Computed values

Task: estimate the r²SCAN+rVV10 result for layered hexagonal (held flat) AlN with Sc on 27.1% of the cation sites (clamped to the wurtzite phase's (0001) plane at +1% biaxial strain, one quasi-random Al35Sc13N48 cell) (remark: not checked against measurements).
Answer: lattice parameter a 3.261 Å and lattice parameter c 4.423 Å

Task: estimate the RPBE ΔSCF on r²SCAN+rVV10 geometries result for a C atom (bonded to 2 H and C, and to Ru of the surface) of intact adsorbed C2H4 on bare RuAl(110) (coverage 1.00 per nm²) (remark: its lab check passed, but had no case like this).
Answer: C 1s binding energy (referenced to the Fermi level, calibrated to one measured line) 283.58 eV

Q: What does r²SCAN+rVV10//rev-vdW-DF2 give for Ru(CH2CHCH2)2(cod) adsorbed on Ru(0001) (cod: 1,5-cyclooctadiene) (remark: the same calculation in rev-vdW-DF2 missed its lab check on binding energies)?
A: The adsorption free energy in the harmonic approximation at 200 °C and 10 Pa is -0.62 eV, the adsorption free energy in the harmonic approximation at 300 °C and 10 Pa is -0.35 eV and the adsorption free energy in the harmonic approximation at 400 °C and 10 Pa is -0.08 eV.

Q: What does r²SCAN+rVV10 with PBEsol's Born charges and ε∞ give for the perovskite phase of CaZrO3 (film orientation: (111), biaxial strain: +2%, SG: P21/c, axes: pseudocubic a ≤ b ≤ c, T: 0 K, single domain, constant strain) (remark: not checked against measurements)?
A: The isotropic average of the static dielectric tensor is 42.4, the static relative permittivity along the film normal is 40.9, the static dielectric constant ε0 in the a direction is 31.0, the b-axis static k value is 31.0 and the static k value in the c direction is 65.1.

Q: What does r²SCAN+rVV10 give for one HF molecule in amorphous sp² network of BN (at the minimum-energy site of one simulation cell, centre 2.67 Å from the closest atom of the guest-free glass, closest contact H···N = 1.68 Å) (remark: not checked against measurements; the glass is a bond-switching model; for the intact gas, which may also react with the glass)?
A: The incorporation energy E_inc (free-gas reference, negative means bound) is -0.62 eV and the ZPE correction to the solution energy is 0.07 eV.

Task: estimate the r²SCAN+rVV10 result for the etch step *IrO + *O → IrO2(g) (the Ir is an adatom, and takes O from the terrace) on Ir(111) with 3.9×10¹⁴ O/cm² on its terrace (lateral cell area of 1.02 nm²) (remark: not checked against measurements; a structure isn't fully relaxed; the open-shell product is less sure).
Answer: desorption energy of the gas-phase product from its most stable adsorbed configuration found 4.28 eV

Q: What does HSE06 (partly with r²SCAN force constants) + T-matrix and Boltzmann transport give for a vanadium dopant on an aluminum site in wurtzite aluminium nitride (charge state +2, free-carrier scattering neglected, defect concentration 1 × 10²⁰ cm⁻³, directionally averaged) (remark: the same calculation in r2SCAN missed its lab check on dopants that give free carriers; the defect's scattering is probably a little low)?
A: The lattice thermal conductivity κL at 200 K is 350 W/m-K, the lattice thermal conductivity κL at 400 K is 154 W/m-K and the lattice thermal conductivity κL at 600 K is 102 W/m-K.

Q: What does binary-encounter-Bethe (BEB) theory on Hartree-Fock orbitals with an ωB97M-V threshold give for gaseous SiHFBrI (name: bromofluoroiodosilane) (remark: not checked against measurements)?
A: The Maxwellian electron-impact ionization rate coefficient at Te = 2 eV is 3.6e-16 m³/s, the Maxwellian electron-impact ionization rate coefficient at Te = 3 eV is 3e-15 m³/s, the Maxwellian electron-impact ionization rate coefficient at Te = 5 eV is 1.9e-14 m³/s and the Maxwellian electron-impact ionization rate coefficient at Te = 10 eV is 9.4e-14 m³/s.

Task: estimate the LAK on r²SCAN geometries result for the pure edge threading dislocation with b = 1/3⟨11-20⟩ in indium mononitride [P63mc] (Burgers vector 1/3⟨11-20⟩, line along [0001], glide plane (1-100), core structure: 4 ring, dipole array with cores 20 Å apart) (remark: the same calculation in r2SCAN missed its lab check; the cell has little or no gap, so it may not be converged).
Answer: core energy relative to the lowest-energy core structure in r2SCAN 0.025 eV/Å

Q: What does r²SCAN+rVV10 give for an unsupported 3-cation-layer slab model of the rutile (P42/mnm) SnO2 (110) surface (no adsorbates) (remark: not checked against measurements; the k-mesh can miss a band edge)?
A: The two-surface average ionization energy (IE) is 7.58 eV, the Eea averaged over the two sides is 6.28 eV and the computed band gap (counting any surface states) is 1.30 eV.

Task: estimate the rev-vdW-DF2 result for HCl(ads) on Si-terminated t-MoSi2(112) (Cl precoverage = 4.8 nm⁻²) (simulation cell of 1.24 nm² in the surface plane) (remark: this method missed its lab check on clean surfaces).
Answer: surface binding energy of the adsorbate, Eb (negative if bound) -0.23 eV and change in adsorbate binding energy from the clean surface (positive = weakened, negative = strengthened) 0.04 eV

Q: What does RPBE at r²SCAN's lattice give for a pair made of a carbon dopant on an oxygen site and hydrogen in an interstitial position in β-gallium sesquioxide (charge -1, at a 3-fold site of O, Cs symmetry, local vibrational mode: the 3rd highest of 4, a bend or wag of H across its bond to C)?
A: The wave number within the harmonic approximation is 864 cm⁻¹.

Q: What does rev-vdW-DF2 on r²SCAN+rVV10 geometries give for one CH4 molecule in borophosphosilicate glass (BPSG) with 3 B and 2 P atoms per 14 Si atoms (Si28B6P4O75 cell) (at the minimum-energy site of one simulation cell, centre 2.88 Å from the closest atom of the guest-free glass, closest contact H···O = 2.61 Å) (remark: not checked against measurements; the glass is a bond-switching model)?
A: The incorporation energy E_inc (free-gas reference, negative means bound) is -0.20 eV.

Task: estimate the B3LYP-D4/C-PCM result for the 2nd TS of Si-O scission in SiO2 wet etching (etchant NH3, water solvent, cluster model Si(OH)3-OSi(OH)3) (3 further explicit waters, etchant at 1 mol/L, associative path; at this point: Si-O breaks).
Answer: distance between the central Si and the leaving O 2.655 Å and magnitude of the unstable-mode frequency 66 cm⁻¹

Task: estimate the RPBE result for Ru_Ir at the Σ5 (310)[001] STGB of CsCl-type IrAl (A = 0.85 nm² per solute) (remark: not checked against measurements).
Answer: solute segregation energy to the energetically preferred site from a substitutional site in bulk IrAl (negative if bound) 0.28 eV

Q: What does r²SCAN give for an O atom (bonded to 1 In, 2 Ga and 1 Zn at 1.85 to 2.60 Å) in low-density amorphous InGaZnO4 (5.53 g/cm³) (defect-free, melt-quenched sample 3) (remark: such values missed their lab check; a learned potential made the glass)?
A: The electric quadrupole coupling constant C_Q of the O-17 nucleus is -3.27 MHz and the quadrupolar asymmetry parameter ηQ is 0.33.

Task: estimate the PBE0-D3(BJ) result for the gas-phase reaction SnH3(nPr) → SnH3 + nPr.
Answer: bond strength as the dissociation enthalpy at T = 298 K 261.9 kJ/mol and reaction entropy at 298 K and 1 bar 173 J/(mol K)

Task: estimate the r²SCAN result for an SnS-type monolayer of SnS (at -2% strain along the armchair axis with the other axis held, relaxed from a polar start) (remark: not checked against measurements).
Answer: valence band edge referenced to the upper vacuum level -4.943 eV and vacuum-aligned CBM (top-side vacuum reference) -3.059 eV

Task: estimate the PBE0-D3(BJ)/SMD//B3LYP-D4 result for the aqueous cleavage of the Si-Si bond of Si(OSiH3)(SiH3)2-SiH3 (a cluster model of silicon under its native oxide) by F⁻ (extra explicit waters: 3, etchant: 1 M, mechanism: associative) (remark: this method missed its lab check).
Answer: largest free energy barrier at 25 °C measured from the reactants or any preceding minimum 101.7 kJ/mol and decadic logarithm of the Eyring–Polanyi rate per bond in s⁻¹ at 25 °C with etchant at 1 mol dm⁻³ -5.0

Task: estimate the r²SCAN+rVV10 result for the reaction imidazole → C3H3N2* + H* (by C-H scission, on the surface's metal atoms) on TiN (100), bare (lateral cell area: 1.16 nm²) (remark: this method missed its lab check on barriers; its electronic state is in doubt).
Answer: activation barrier from the adsorbed state 1.06 eV and ETS − E(separated reactants) -0.08 eV

Q: What does r²SCAN-D4//ωB97X-D3(BJ) give for the gas-phase DEA channel TaF5(thf) + e⁻ → TaF5⁻ + THF (thf: tetrahydrofuran) (remark: not checked against measurements)?
A: The thermochemical reaction threshold ΔE(0 K) is 0.22 eV.

Task: estimate the r²SCAN+rVV10 result for wurtzite AlN with B on 4.17% of the cation sites ((0001) film at +1% biaxial strain, one quasi-random Al46B2N48 cell, uniform polarization reversal through the layered hexagonal structure) (remark: not checked against measurements).
Answer: energy barrier for polarization reversal 358.2 meV per formula unit and end-point energy difference of the switching path (final minus initial) at fixed dopant arrangement 0.0 meV per formula unit

Task: estimate the r²SCAN result for an O atom (bonded to 2 In and 2 Zn; 3.03 Å from the defect) at interstitial H (charge -1; as a hydroxyl; nearest metals In at 2.6 Å, In at 2.6 Å, In at 2.8 Å, Zn at 3.1 Å and In at 3.2 Å) in amorphous In-Ga-Zn oxide (In:Ga:Zn = 2:2:1) (remark: such values missed their lab check; a learned potential made the glass; metals trap two of the electrons, and in HSE06 such forms are almost never as stable as charge +1; includes a lasting rearrangement of the glass).
Answer: electric quadrupole coupling constant C_Q of the O-17 nucleus 3.35 MHz and quadrupolar asymmetry parameter ηQ 0.15

Q: What does r²SCAN+rVV10 give for an oxygen dopant on a tellurium site in rhombohedral germanium(II) telluride?
A: The minimum O–Ge interatomic distance in charge state 0 is 1.85 Å and the off-center displacement of O (charge state 0) is 0.84 Å.

Task: estimate the BEEF-vdW on rescaled rev-vdW-DF2 geometries result for one Cl-for-Si substitution 1.5 Å deep in IrSi(011) with Si termination (b < a < c setting) (remark: the same calculation in rev-vdW-DF2 missed its lab check on pure metals; metastable, as the impurity lies over 1 eV lower away from the site; reference state: a whole plane shifted sideways, so it may depend on the slab's size).
Answer: impurity segregation energy, E(this site) − E(same site type 4.5 Å deep) -0.15 eV

Q: What does B2GP-PLYP-D3(BJ)//ωB97X-D3(BJ) give for dissociative electron attachment to gas-phase OBr2 yielding Br⁻ and BrO (remark: not checked against measurements)?
A: The thermochemical reaction threshold ΔE(0 K) is -1.92 eV.

Q: What does r²SCAN+rVV10 give for a surface Si atom (bonded to 3 O, and to O of the adsorbate; 1.3 Å below the adsorbate-free surface's top heavy atom) beside reacted butanal (inserted into a surface Si-O bond) on amorphous SiO2 with 4.1 OH per nm² (coverage 0.69 per nm²) (remark: one small patch, and a learned potential made the glass; the surface is metastable, as it has a lower form; other products may be lower)?
A: The shortest Si-O bond distance is 1.59 Å, the longest Si-O bond distance is 1.64 Å and the interatomic distance of the Si-O bond (substrate to adsorbate) is 1.63 Å.

Q: What does r²SCAN+rVV10//rev-vdW-DF2 give for Mo(CH3)F5 on the (321) surface of molybdenum (remark: the same calculation in rev-vdW-DF2 missed its lab check; some starts fell apart, so it may be short-lived)?
A: The formation energy taking Mo(s), CH4(g), HF(g) and H2(g) as the reference states is -4.88 eV.

Q: What does r²SCAN+rVV10 give for the reaction [C2H3O2]* + Ru(tmm)(CO)3 → [C2H3O2]Ru(tmm)(CO)2* + CO (Ru(tmm)(CO)3 = tricarbonyl(trimethylenemethane)ruthenium) at a full inhibitor layer of acetic acid (bound by AcOH + OH* → C2H3O2* + H2O; 4.1 per nm²) on amorphous TiO2 with 4.1 OH/nm² (lateral cell area: 1.46 nm²) (remark: an unconfirmed saddle; one patch of a glass that a learned potential made)?
A: The Bader charge on the reacting O atom in the transition state is -1.24 e, the Bader charge on the reacting Ru atom in the transition state is 0.89 e and the Bader charge on the reacting C atom in the transition state is 1.14 e.

Task: estimate the RPBE//r²SCAN+rVV10 result for the reaction AsH3(g) + Cl* → AsH2* + HCl(g) (exchange with a surface group; the two bonds swap partners) at a surface Ge atom next to Si on Cl-terminated Si(001)-(2×1) (periodic cell with a 2.36 nm² cross section) (remark: not checked against measurements).
Answer: activation energy from the adsorbed state 1.57 eV, relative energy of the TS (separated reactants = 0) 1.65 eV and reverse activation energy relative to the adsorbed products 0.56 eV

Task: estimate the rev-vdW-DF2 result for Ni(CH2CHCH2)* + H* → Ni* + CH3CHCH2* on the silicon-terminated (111) surface of NiSi2 (remark: the saddle is only one stage's, and another may be higher; DFT didn't follow the whole path).
Answer: length of the breaking Ni-C bond in the transition state 2.09 Å, transition-state C–H distance for the bond being formed 1.57 Å, TS imaginary mode frequency with a frozen slab (absolute value) 1278 cm⁻¹, net charge on the adsorbate at the saddle point (Bader partitioning) -0.54 e and ΔE_ZPE‡ for the forward reaction -0.07 eV

Task: estimate the B2GP-PLYP-D3(BJ)//ωB97X-D3(BJ) result for dissociative electron attachment to gas-phase SnCl2 yielding Cl⁻ and SnCl (remark: not checked against measurements).
Answer: thermochemical reaction threshold ΔE(0 K) 0.40 eV